We ran PET-MAD-S 1.6 (machine-learned potential) on Zr on the Ti site (next to 6 N) in trigonal TiMoCN (space group P-3m1) (site fraction 1/8) and found that its substitution energy is 0.68 eV.

We ran r2SCAN+SOC on a neutral Al vacancy (7-fold site) in orthorhombic SrCu2Al3 (space group Cmcm) (cell size N_atoms = 24) and found that its DOS near EF (about ±0.4 eV) is 0.301 states/eV per atom.

When the (100) facet of orthorhombic cesium aluminum chloride (CsAlCl4) (space group Pnma) (11.6-Å-thick slab) is calculated with DFT (PBEsol), the surface formation energy is 0.08 J m⁻².

When rhombohedral InGaAl3Sb5 (space group R3m) is calculated with DFT (r2SCAN), the average volume per atom is 30.4 Å³ per atom.

When Ti on the Hf site in orthorhombic HfRuNiZn (space group Pmmm) (x_Ti = 25%) is calculated with WC, the DOS near EF (about ±0.4 eV) is 0.290 states/eV per atom.

When monoclinic Ba3SrAu4Sn2 (space group C2) is calculated with DFT (PBEsol), the theoretical VBM–CBM gap is 0.00 eV.

When a (001) film of CoCr2Te4 (ca. 12 Å thick, in the ordered crystal's own setting) is calculated with PBEsol+DMFT, the max. long-lived d moment (PM state) is 3.957 Bohr magnetons and the largest instantaneous d-shell magnetic moment is 4.099 Bohr magnetons.

When orthorhombic Al3B2P5 (space group Imm2) is calculated with DFT (PBEsol), the average volume per atom is 16.5 Å³ per atom.

When cubic CaIrP (space group P213) is calculated with DFT (PBEsol), the DOS near EF (about ±0.4 eV) is 0.250 states/eV per atom.

We ran HSE12s on the (11-20) surface of Co3Zn (space group P-6m2) (5.0 Å film) (remark: doubtful: the cells may be in different spin or electronic states, so their differences needn't come from the stated change) and found that its magnetic moment is 1.55 Bohr magnetons per atom.

We ran MACE-MPA-0 (machine-learned potential) on a neutral N interstitial in tetragonal Ca2MnPt4Ga3 (space group P-4m2) (relative to the pure elements, supercell of 30 atoms) and found that its defect formation energy is 0.57 eV.

When tetragonal Sr6MgAg (space group I4/mmm) is calculated with MACE-MPA-0 (machine-learned potential), the average volume per atom is 44.5 Å³ per atom.